crystal  functional  remark  breaking C–C bond length in the transition state [Å]  ν_imag of the transition state (magnitude, slab frozen) [cm^-1]  net atomic Bader charges summed over the adsorbate in the transition state [e]  E_ZPE(TS) − E_ZPE(IS) [eV]
the reaction CH3CH* → CH3* + CH* on Ru(0001)  rev-vdW-DF2  -  1.93  511  -0.46  -0.04
cyclo[C(CHC)CHCHCHCH]_ad → CHCHCHCHCCHC_ad on the (111) surface of Ir  rev-vdW-DF2  -  1.96  610  -0.61  -0.08
the reaction CCCCC* → CCCC* + C* on Si-terminated C54-TiSi2(111)  rev-vdW-DF2  the surface itself rearranges; the barrier may be too low, as DFT didn't follow the whole path  2.32  163  -6.16  -0.05
the reaction CC(O)CHC(C)O* → CHC(C)O* + CCO* on Rh(211)  rev-vdW-DF2  -  1.95  299  -1.03  -0.09
the reaction CH3C(CH2)O* → CH3CO* + CH2* on Mo(110)  rev-vdW-DF2  -  2.03  245  -1.25  -0.09
CH3C(C)CH(ads) → CH3CC(ads) + CH(ads) on mixed-terminated (Al/Co) CoAl(110)  rev-vdW-DF2  -  1.93  331  -1.63  -0.05